Formula; Space group; Method; Volume-normalized absorption cross section of a small nanosphere in water (400–700 nm) [μm²/μm³]; Volume-normalized absorption cross section of a small nanosphere in water (700–1350 nm) [μm²/μm³]
Zr2PtGe2; No. 127; r2SCAN; 13; 4.4
NiInZrTe3; No. 11; r2SCAN+rVV10; 13; 4.8
Ba2Pd3P3; No. 71; r2SCAN; 17; 9.4
Sc12NbC7; No. 148; r2SCAN; 20; 6.8
Li2Ca7TlN2; No. 65; r2SCAN; 27; 22
Sr7Pd2Ag2; No. 44; r2SCAN; 42; 6.3
ThTc2; P63/mmc; r2SCAN; 8.4; 2.7
Rb2LiNiCl6; No. 164; r2SCAN+U+rVV10; 4.1; 9.3
CaLa2Pd4Al3; No. 115; r2SCAN; 28; 6.0
YCr2Si2C; P4/mmm; r2SCAN; 13; 5.9
RhPt2Cu5; No. 139; r2SCAN; 18; 3.6
Ca2Rh2ZnAl; No. 72; r2SCAN; 23; 4.4